Simulation summary

* hafnium germanate (I4₁/a), As_Ge defect, 12.5% As doping: GGA-PBEsol net spin magnetic moment per cell 1 Bohr magnetons, maximum local spin moment 0.179 Bohr magnetons
* Hf₃S₅Te (P31m), neutral V_Hf defect, 54-atom host supercell: optB86b-vdW (remark: doubtful: the moment doesn't fit the electron count, so bands are partly filled on this k-mesh) net spin magnetic moment per cell 1.187 Bohr magnetons, maximum local spin moment 0.432 Bohr magnetons
* cadmoselite (cadmium selenide), Ti_Cd defect, 25% Ti doping: r²SCAN net spin magnetic moment per cell 1.98 Bohr magnetons, maximum local spin moment 1.634 Bohr magnetons
* ordered Ga₀.₅Al₀.₅As₀.₈₇₅Sb₀.₁₂₅ (Cm), Ge_Al defect (site 4 of 4), 1 of 8 replaced: r²SCAN (remark: doubtful) net spin magnetic moment per cell 0.111 Bohr magnetons, maximum local spin moment 0.018 Bohr magnetons
* ordered Ga₀.₈₇₅Al₀.₁₂₅P₀.₂₅Sb₀.₇₅ (Cm), Sn_Ga defect (site 4 of 7), 1 of 21 replaced: N12 (remark: doubtful: the moment doesn't fit the electron count, so bands are partly filled on this k-mesh) net spin magnetic moment per cell 0.574 Bohr magnetons, maximum local spin moment 0.082 Bohr magnetons
* smirnite (Bi₂TeO₅), vanadium on the tellurium site, 1 of 4 replaced: r²SCAN net spin magnetic moment per cell 1 Bohr magnetons, maximum local spin moment 0.705 Bohr magnetons
* CaCr₂Se₄ (P2/m), neutral V_Se defect (3-fold site), 28-atom host supercell: GGA-PBEsol net spin magnetic moment per cell 24 Bohr magnetons, maximum local spin moment 2.979 Bohr magnetons
* LuH₂Br, neutral V_Br defect in a sheet, 32-atom host supercell: GGA-PBEsol net spin magnetic moment per cell 1 Bohr magnetons, maximum local spin moment 0.047 Bohr magnetons
* wolframite-type gallium tantalate (P2/c), Hg_Ga defect, 1 of 4 replaced: r²SCAN net spin magnetic moment per cell 1 Bohr magnetons, maximum local spin moment 0.233 Bohr magnetons
* ordered Sc₀.₅Al₀.₅N (Pmc2₁), neutral V_Al defect, 32-atom host supercell: r²SCAN net spin magnetic moment per cell 1 Bohr magnetons, maximum local spin moment 0.324 Bohr magnetons
* LiCaAs (P4/nmm), neutral Ca-on-Li antisite, 24-atom cell: TASK (remark: doubtful: the moment doesn't fit the electron count, so bands are partly filled on this k-mesh) net spin magnetic moment per cell 0.778 Bohr magnetons, maximum local spin moment 0.049 Bohr magnetons
* ordered Mg₀.₄Cd₀.₆Se (Cm), As_Se defect (site 1 of 5), 1 of 15 replaced: r²SCAN+D3(BJ) net spin magnetic moment per cell 1 Bohr magnetons, maximum local spin moment 0.354 Bohr magnetons